Sr2Pd5P2 [P4/mmm], neutral vacancy on the P sublattice (VP), 36 atoms per supercell; r²SCAN+D3(BJ)-ATM; density of states within about 0.4 eV of the Fermi level: 0.342 states/eV per atom
ω-WB2, Cd-on-W substitution (CdW), 1 in every 16 substituted; r2SCAN; density of states within about 0.4 eV of the Fermi level: 0.253 states/eV per atom